With HSE06-D3(BJ)//r2SCAN+rVV10, we obtain for the etch step (*O)3Si(OCH3) + H2O(g) → (*O)2Si(OCH3)(OH) + *OH (H2O breaking the Si-O back bond) on α-cristobalite SiO2(101) with 4.9 OCH3 per nm² (1.63 nm² cell) (remark: not checked against measurements) an adsorption energy before reaction (negative if bound) of -0.39 eV, a reaction energy (from the separated reactants to the product) of 0.32 eV and a reaction energy (from the separated reactants to the product, at the best site found) of 0.17 eV.